Simulation summary

At the DFT-HSE06 level, an iron atom occupying a gallium lattice site paired with a sulfur atom occupying a nitrogen lattice site in wurtzite GaN (charge 0, spin 2, about Cs symmetry, nucleus: Ga with 4 N at 1.90 to 1.97 Å, 3.27 Å from the atom with the most spin, mean of 2 alike) shows a CQ(⁶⁹Ga) of -14.1 MHz, an asymmetry parameter of the electric-field-gradient (EFG) tensor of 0.54, an atomic spin population (Voronoi partitioning) of 0.005 electrons, a s contribution to the site's PAW-sphere spin magnetisation of 0.002 electrons, a p-projected spin magnetization within the atom's PAW sphere of 0.002 electrons and a d contribution to the site's PAW-sphere spin magnetisation of 0.002 electrons.